DFT results

DFT (PBEsol) gives Ta3VRh4 (space group I4/mmm) a mean atomic volume of 14.9 Å³/atom. PET-OMAD-S (machine-learned potential) predicts that GaAlS2Se (space group Cm) (-0.5% biaxial strain in the (100) plane) has a mean atomic volume of 22.2 Å³/atom. MACE-MPA-0 (machine-learned potential) gives RbCdYBr5Cl (space group P1, No. 1) (uniaxial strain ε = +2% along [001]) a strain energy of 0.426 meV atom⁻¹ and a uniaxial stress (tension positive) of 0.177 GPa. PET-MAD-S 1.6 (machine-learned potential) gives Ag3TaSe2Te2 (space group Cmm2, No. 35) a bulk modulus K of 19 GPa. DFT-LDA gives TiNi4Ga (space group F-43m) a DOS near EF (about ±0.2 eV) of 0.900 states/eV per atom. r2SCAN+rVV10 predicts that TiNbMoSi (space group P4mm, No. 99) has a mean atomic volume of 15.7 Å³/atom. optB86b-vdW predicts that Ta2Pb (space group Cmcm, No. 63) has a DOS near EF (about ±0.2 eV) of 0.532 states/eV per atom. HSE06 hybrid DFT gives Ti2ZnSn (space group C2/m, No. 12) a calculated band gap of 0.00 eV. WC predicts that K2TiRuC6 (space group Fm-3m) (on the lattice of K2TiRuO6) has a calculated band gap of 0.00 eV. DFT (PBEsol) predicts that ZnIn2TiO6 (space group R3, No. 146) (uniaxially strained by -4.5% along [0001], zero transverse strain) has a frequency of the lowest Γ-point optical mode (negative values denote imaginary frequencies) of 126.0 cm-1, an average high-frequency dielectric constant of 5.550, an orientationally averaged refractive index in the long-wavelength limit of 2.356 and an extraordinary minus ordinary refractive index of -0.158. r2SCAN+D3(BJ)-ATM gives In4Al3P6As (space group R3m) a direction-averaged hole mass mh (harmonic mean) of 0.298 m_0. PBEsol+SOC gives ZrVP (space group P-62m) a DOS near EF (about ±0.2 eV) of 0.784 states/eV per atom, a largest on-site spin moment of 0.873 Bohr magnetons and a maximum absolute site-resolved orbital moment m_orb of 0.003 Bohr magnetons. r2SCAN meta-GGA predicts that Mg3ZnO4 (space group Imm2, No. 44) (P = 8 GPa) has a largest Zn–ligand distance in the first coordination shell of 2.124 Å and a (V − V0)/V0 of -4.837 %. r2SCAN+D3(BJ) predicts that platinum(IV) oxide (space group R-3m, No. 166) (remark: without LO-TO splitting) has a maximum zone-center phonon frequency (no LO-TO splitting) of 583 cm-1. Measurements on PtO2 (α, P-3m1) find a highest zone-centre phonon of 560 cm⁻¹ (Eg, highest of Raman-active modes only, Raman scattering). DFT (PBEsol) predicts that Co2LiSn (space group Fm-3m, No. 225) has a frequency of the lowest Γ-point optical mode (negative values denote imaginary frequencies) of 200.8 cm-1. MEAM (force field) predicts that MoPt2 (space group Immm) has a frequency of the lowest Γ-point optical mode (negative values denote imaginary frequencies) of 84.15 cm-1.